Simulation summary

| Compound | Symmetry | System | Functional | Remark | Result |
|---|---|---|---|---|---|
| a 4-atom Ni cluster on monolayer WS2 | - | lowest form found, unreacted with the surface | rev-vdW-DF2 | the same calculation in r2SCAN+rVV10 missed its lab check; the program warned about an electronic state | energy released per atom on forming the adsorbed cluster from free gas-phase atoms (positive if exothermic) 3.29 eV |
| amorphous InGaZnO4 | - | O atom (bonded to 1 In, 1 Ga and 1 Zn; 2.64 Å from the defect) at an O vacancy holding one H (charge +1; as H on metal; the missing O was bonded to 1 In, 2 Ga and 1 Zn; nearest metals Ga at 1.9 Å, Zn at 2.1 Å, In at 2.3 Å, Ga at 2.5 Å and Ga at 2.9 Å) | HSE06 on r²SCAN geometries | such values missed their lab check; a learned potential made the glass | C_Q(¹⁷O) 4.87 MHz |
| HZO (HfZrO4) | Pc, No. 7 | (H_i–F_O) defect complex, polar orthorhombic phase, Hf and Zr in alternate (001) planes, charge -1, spin 1/2, on the O site with 1 Hf and 2 Zr at a mean 2.11 Å, about C1 symmetry, nucleus: F with 2 Hf at 2.08 to 2.68 Å, 1 H at 2.10 Å, 2 Zr at 2.15 to 2.50 Å and 1 O at 2.38 Å, part of the defect, 2.15 Å from the atom with the most spin | hybrid DFT (HSE06) | this charge is never the stable one; in a test radical the isotropic part was over 25% off the all-electron value | isotropic ¹⁹F hyperfine coupling constant 31.7 MHz; axial component b of the fluorine-19 hyperfine interaction (A∥ = a_iso + 2b) 22.5 MHz |
| dissociative electron attachment to gas-phase C2N2 yielding NCC⁻ + N | - | parent molecule: cyanogen | CCSD(T)//ωB97X-D3(BJ) | not checked against measurements | thermodynamic threshold energy at 0 K 5.83 eV |
| gas-phase reaction Sn(iPr)(NMe2)3 + H2O → Sn(NMe2)3(OH) + C3H8 | - | - | ωB97M(2)//PBE0-D3(BJ) | not checked against measurements | enthalpy of reaction at 298 K -47.7 kJ/mol |
| C-type yttrium oxide | - | vacancy-mediated Ti diffusion on the Y sublattice, path: the lowest for long-range travel, charge -2 | DFT (r2SCAN) | not checked against measurements | activation energy for migration 2.75 eV |
| Si(100)-(2×1), with one H on each dimer atom | - | C atom (in C2H6N; bonded to 3 H and N; one of 2 alike) of the adsorbed product of the step Si-H* + HfCp(NMe2)3 → Si-NMe2* + HfH(C5H5)(NMe2)2, coverage 0.85 per nm² | r²SCAN ΔSCF on r²SCAN+rVV10 geometries | not checked against measurements; the product may have lower forms | C 1s BE shift with respect to C attached to 3 H and one N in the free CpHf(NMe2)3 molecule -0.62 eV; initial-state contribution to the C 1s core-level shift relative to C bonded to 3 H and N in gas-phase HfCp(NMe2)3 0.70 eV; final-state component of the C 1s CLS vs C bonded to 3 H and N in HfCp(NMe2)3(g) -1.32 eV |
| surface dissociation step AlBr2Cl* + * → AlBrCl* + Br* on Al/Sc-terminated Al3Sc(111) | - | - | optB88-vdW//rev-vdW-DF2 | this method puts whole depositions too far uphill | reaction energy with each species adsorbed separately -0.19 eV |
| F adatom on a bare IrO2(110) slab | - | coverage 0.83 per nm² | RPBE | the thin slab distorts | shortest interfacial F-Ir bond, adsorbate F to substrate Ir 1.93 angstrom |
| β-Si3N4(0001) with 6.0 NH2 and 6.0 NH per nm² | - | band of the antisymmetric N-H stretch of NH2 bonded to Si (one mode per cell) at the reacting site after the step Mo(CO)6 → Mo(CO)5* + CO, 1.5 nm² cell | r²SCAN+rVV10 | the product may have lower forms | average length of the stretching bonds 1.013 angstrom; k∥ (Cartesian, interatomic, along the bond) 41.5 eV/Å² |
| amorphous In-Ga-Zn oxide (In:Ga:Zn = 5:1:6) | - | O atom (bonded to 3 In and 1 Zn; 2.90 Å from the defect) at interstitial H (charge +1; as a hydroxyl; nearest metals In at 2.5 Å, In at 2.7 Å, In at 2.7 Å, Zn at 2.8 Å and Zn at 3.0 Å) | HSE06 on r²SCAN geometries | such values missed their lab check; a learned potential made the glass | C_Q(¹⁷O) 3.36 MHz |
| bilayer-stepped 4H-SiC(000-1):H surface | - | reaction SiH4(g) + H* → SiH3* + H2(g) (exchange with a surface group; the molecule's Si atom gives one of its own H atoms to the leaving group, and takes the surface's) at a surface Si atom at a step's edge, 2.62 nm² cell | HSE06-D3(BJ)//r²SCAN+rVV10 | not checked against measurements | barrier height referenced to the adsorbed state 2.36 eV; apparent activation energy (TS relative to the separated reactants) 2.06 eV; reverse barrier from the adsorbed products 2.02 eV; overall activation energy, largest rise from any state to a later one, with desorption included 2.36 eV |
| surface decomposition of COOH* to CO2* + H* on the Si termination of Mo3Si(110) | - | - | RPBE//rev-vdW-DF2 | not checked against measurements | reaction energy with each species adsorbed separately 0.34 eV |
| [Co(C2H3N3)(H2O)5]2+ (solvent: water) | - | octahedral, quartet, ligand bound by 1 ring N, protonated at ring N; ligand, in any protonation state: 1,2,4-triazole | B3LYP-D4/C-PCM with no outer waters | - | largest harmonic wavenumber 3827 1/cm |
| amorphous In-Ga-Zn-O (In:Ga:Zn = 3:2:1) | - | O atom (neighbours Ga at 1.82 Å (which has 3 O), In at 2.12 Å (5 O), In at 2.24 Å (6 O); 2.9 Å from the defect) at an O vacancy (charge +1; the missing O was bonded to 1 In and 2 Ga; nearest metals Ga at 1.8 Å, Ga at 2.1 Å, In at 2.6 Å, Ga at 3.3 Å and Zn at 3.6 Å) | LAK on r²SCAN geometries | not checked against measurements; a learned potential made the glass; it may ionize in a larger cell; this form is never the stable one in HSE06 | ¹⁷O isotropic hyperfine coupling constant -57.4 MHz; principal ¹⁷O hyperfine coupling constant of smallest magnitude -45.5 MHz; ¹⁷O hyperfine principal value (intermediate in magnitude) -46.4 MHz; largest-magnitude principal component of the oxygen-17 hyperfine interaction -80.2 MHz |
| bare Co(0001) | - | reaction H2 → H* + H*, 0.84 nm² cell | r²SCAN+rVV10 | - | H-H distance at the transition state, for a bond that the reaction breaks 1.14 angstrom; minimum possible magnitude of the transition state's imaginary frequency 875 1/cm; ΔZPE‡ relative to the separated reactants -0.01 eV |